B2GP-PLYP-D3(BJ)//ωB97X-D3(BJ) run on the gas-phase ion-pair formation e⁻ + CuMe2 → CuMe⁺ + CH3⁻ + e⁻ (remark: not checked against measurements) finished: minimum energy thermochemically required for the reaction at 0 K = 9.15 eV
LAK on r2SCAN geometries run on a-InGaZnO₄ obtained at a quenching rate of 3 K ps⁻¹, H atom (neighbours In at 1.80 Å (which has 5 O), Zn at 1.94 Å (4 O), Zn at 2.12 Å (4 O); nearest O at 2.17 and 2.44 Å) at interstitial H (charge -1; as H on metal; nearest metals In at 1.8 Å, Zn at 1.9 Å, Zn at 2.1 Å, Zn at 2.3 Å and In at 3.2 Å) (remark: such values missed their lab check, which had only other elements; a learned potential made the glass; usually not the lowest form at this charge; includes a lasting rearrangement of the glass; the sign means little, as η is near 1) finished: C_Q (e²qQ/h) of ²H = 0.036 MHz, quadrupolar asymmetry parameter ηQ = 0.86
LAK run on H on O's site in a stack of amorphous Al₂O₃ between TiN(001) electrodes with 5.2 more O per nm², 1.8 Å from the terminating plane of the electrode at interface 1, local bonding 2 Al + 1 Ti, density per area 8.6×10¹³ cm⁻² (remark: one site in one model; only its sign was checked against measurements) finished: ΔΦe, positive for increasing effective work function = -0.12 eV
r2SCAN+rVV10 run on O2 adsorbed on bare In0.5Ga0.5As(110), coverage 0.69 per nm², intact (remark: the alloy is an ordered stand-in; a bond of the surface opens) finished: surface preparation energy (distortion to the adsorption geometry) = 1.71 eV, molecular deformation energy on adsorption = 1.82 eV, interaction energy between the distorted adsorbate and distorted surface = -4.60 eV, change in nonlocal dispersion energy on adsorption = -0.10 eV, change in zero-point energy upon adsorption = 0.05 eV, highest harmonic ν̃ of the adsorbate = 747 cm-1
ωB97M-V//r2SCAN+rVV10 run on OH-terminated a-WO₃ (4.1 OH/nm²) as a model for tungsten native oxide, pyridine adsorbed, 1.46 nm² supercell (remark: not checked against measurements; one patch of a glass that a learned potential made) finished: molecular adsorption energy (negative if bound) = -1.17 eV
DFT-PBEsol run on P21/c Hf₀.₅Zr₀.₅O₂ with 6.25% of the cations replaced by Ti, film constrained in plane to the (111) net of the polar phase, biaxially strained by 0%, own lowest-energy orientation, alloy modeled by one Hf₁₅Zr₁₅Ti₂O₆₄ SQS (remark: not checked against measurements; the monoclinic phase is strongly distorted) finished: total energy relative to the ferroelectric orthorhombic (Pca2_1) film = 21.7 meV per formula unit
transition-state theory on optB88-vdW//r2SCAN+rVV10 run on amorphous Si₃N₄ film surface with NH₂ and NH site densities of 4.3 and 4.3 nm⁻², respectively, reaction phenol → OPh* + H* (by O-H scission, opening one of the surface's Si-N bonds), 1.16 nm² supercell, gas pressure 10 Pa (remark: r2SCAN+rVV10 missed its lab check on sticking probabilities; its edge-sharing tetrahedra may be unusually reactive; one patch of a glass that a learned potential made; the product can fall back, so it assumes a further step that takes 1 s; the slab has a lower form) finished: log10 of the site-normalized net reaction rate in s⁻¹ at 150 °C, with competing channels neglected = -2.1, log10 of the site-normalized net reaction rate in s⁻¹ at 250 °C, with competing channels neglected = -1.8, log10 of the site-normalized net reaction rate in s⁻¹ at 350 °C, with competing channels neglected = -2.1, log10 of the site-normalized net reaction rate in s⁻¹ at 450 °C, with competing channels neglected = -3.5
ωB97X-D3(BJ) run on product complex that precedes separation into Hf(CH₃CH₂NCH₃)₃(OSiH₃) and CH₃CH₂NHCH₃ in the vapor-phase Hf(CH₃CH₂NCH₃)₄ + SiH₃OH reaction, singlet; second reactant: a molecular model of a lone silanol, in its smallest model; surface modeled: silica finished: Hf-N bond length (bond that breaks during the reaction) = 2.52 Å, MBO(Hf–N) for the bond broken during the reaction = 0.27, H-O bond length (bond that breaks during the reaction) = 2.54 Å, MBO(H–O) for the bond broken during the reaction = 0.00, r(Hf–O) for the bond made in the reaction = 2.02 Å, Mayer bond index of the Hf-O bond that the reaction creates = 0.84
DFT-r2SCAN run on monoclinic HfO₂, O self-interstitial next to an O self-interstitial, charge state -2 finished: avg. Bader charge (2 O sites, 0.7 Å from defect center) = -0.69 e, avg. Bader charge (2 O sites, 2.3 Å from defect center) = -1.28 e, avg. Bader charge (3 Hf sites, 2.3 Å from defect center) = 2.64 e, avg. Bader charge (2 O sites, 2.5 Å from defect center) = -1.29 e, Bader charge of one O atom 2.8 Å from the defect center = -1.29 e, Bader charge of one Hf atom 2.8 Å from the defect center = 2.63 e
B3LYP-D4/C-PCM with no outer waters run on [GeF₃(OH)₂]- in aqueous media, five-coordinate TBP, S = 0 finished: d_min(Ge–F) = 1.787 Å, longest Ge–F bond length = 1.856 Å, Ge–OH distance = 1.793 Å
DFT-r2SCAN run on α-In₂Se₃-type Ga₂S₃ monolayer, -2% equibiaxial strain, relaxation seeded with a polar structure, top/bottom metal coordination 6/4 (remark: not checked against measurements) finished: valence band edge referenced to the upper vacuum level = -7.016 eV, CBM vs. vacuum (top surface) = -4.892 eV
RPBE ΔSCF on r2SCAN+rVV10 geometries run on bare Cu(111) surface, Cl atom (in Cl4Mo; bonded to Mo, and to Cu of the surface; one of 2 alike) of the adsorbed product of the step MoCl5 → MoCl4* + Cl*, adsorption density 1.14 nm⁻² (remark: its lab check passed, but had no case like this; the product may have lower forms) finished: Cl 2p3/2 core-level binding energy relative to EF (calibrated against one experimental peak) = 198.37 eV
RPBE + transition-state theory with r2SCAN vibrations run on Al₃Ta in I4/mmm, Ta monovacancy, tetragonal D0_22-ordered, space group I4/mmm (No. 139) (remark: the same calculation in r2SCAN missed its lab check on diffusion in compounds; a lower path may exist) finished: base-10 logarithm of the point-defect diffusivity (cm²/s) at 300 °C for migration within the basal plane = -34.7
PBE0-D3(BJ)//ωB97X-D3(BJ) run on gas-phase reaction e + WHF₅ → WF₅ + H⁺ + 2e (remark: not checked against measurements) finished: minimum energy thermochemically required for the reaction at 0 K = 15.60 eV
RPBE run on Σ37 (610)[001] symmetric tilt grain boundary in CsCl-type NiAl (remark: not checked against measurements) finished: W_sep = 3.12 J/m^2
scalar-relativistic MP2 run on neutral Ne atom interacting with a neutral Co atom in vacuum, state: lowest found, energy reference: free atoms (remark: not checked against measurements) finished: interaction energy at a separation of 2 Å = 0.577 eV, interaction energy at a separation of 2.2 Å = 0.315 eV, interaction energy at a separation of 2.4 Å = 0.184 eV, interaction energy at a separation of 2.6 Å = 0.106 eV
DFT-r2SCAN run on In-Ga-Zn oxide (amorphous, 2:1:3 metal atomic ratio), O atom (bonded to 3 In and 1 Zn; 3.58 Å from the defect) at interstitial H (charge +1; as a hydroxyl; nearest metals Zn at 2.3 Å, Zn at 2.3 Å, Zn at 2.7 Å, Zn at 2.7 Å and Ga at 2.8 Å) (remark: not checked against measurements; a learned potential made the glass; without the cell's charged background, about 0.2 eV higher per unit of positive charge; with the core hole its sign may differ) finished: initial-state O 1s binding energy relative to the average for oxygen in the defect-free film = 0.57 eV, initial-state chemical shift of the O 1s XPS binding energy from the same atom's defect-free value = 0.68 eV
DFT-r2SCAN run on CsCl-type OsSi (remark: not checked against measurements) finished: dimensionless electron–phonon coupling λel-ph = 0.186, λtr = 0.170, logarithmic average phonon frequency ω_log = 16.3 meV
HSE06 (partly with r2SCAN force constants) + T-matrix and Boltzmann transport run on cubic BAs, Ni at an interstitial site, defect conc. 1E20/cm³, charge 0 (remark: the same calculation in r2SCAN missed its lab check) finished: average rate of phonon scattering by defects at 1.5 THz = 2.1 ns⁻¹, average rate of phonon scattering by defects at 2 THz = 280 ns⁻¹, average rate of phonon scattering by defects at 3 THz = 15 ns⁻¹, average rate of phonon scattering by defects at 4 THz = 16 ns⁻¹, average rate of phonon scattering by defects at 6 THz = 28 ns⁻¹, average rate of phonon scattering by defects at 8 THz = 24 ns⁻¹
RPBE-D3(0) on r2SCAN+rVV10 geometries run on one Ar atom on free-standing monolayer h-BN with a four-atom hole (one N and its three neighbours) whose 6 rim atoms each carry one H (remark: r2SCAN+rVV10 missed its lab check on the few such cases measured) finished: physisorption energy (negative if bound) = -0.109 eV
ωB97X-D3(BJ) run on gaseous WCp, name: (cyclopentadienyl)tungsten (remark: a ground state's spin is unsure; a structure keeps a stray imaginary mode) finished: shortest central atom–ligand distance d(W–C) = 2.144 Å, maximum W–C distance (central atom to ligand) = 2.331 Å
DLPNO-CCSD(T)/CBS//B3LYP-D4 plus ωB97M-V/SMD solvation run on Si–H bond cleavage in the silicon cluster model SiH(SiH₃)₂-H by OH⁻ in aqueous solution, 3 additional explicit water molecules, 1 M etchant, associative mechanism (remark: this method missed its lab check; the change with temperature is unreliable) finished: per-bond log10 TST rate (rate in s⁻¹) for 1 M etchant at T = 80 °C = 0.1
PBEsol ΔSCF on r2SCAN+rVV10 geometries run on bare, unpassivated (0001) surface of the α polymorph of Al₂O₃, Cl atom (in Cl5Si2; bonded to Si; one of 2 alike) of reacted Si2Cl6 (split into Cl5Si2 (on Al and O) and Cl (on Al)), adsorption density 0.73 nm⁻² (remark: its lab check passed, but had no case like this; other products may be lower) finished: chlorine 2p3/2 ionisation energy referred to the adsorbate-free surface's vacuum level after calibration against a single measured line = 204.48 eV
PBEsol on HSE06 geometries run on Ge, single vacancy, at the measured lattice, charge -3, spin 1/2, about C1 symmetry, nucleus: Ge with 3 Ge at 2.49 to 2.53 Å, with the most spin (remark: probably depends on the cell's size; sensitive to the k-mesh) finished: Voronoi spin population of the atom = 0.119 electrons